DFT results

Task: estimate the r2SCAN+rVV10 result for the (02-21) surface plane of La2MgAl3 in No. 166.
Answer: surface energy per unit area 1.25 J/m^2

Task: estimate the r²SCAN result for the (001) surface plane of Ti4TaGe3 in No. 140.
Answer: surface energy per unit area 1.89 J/m^2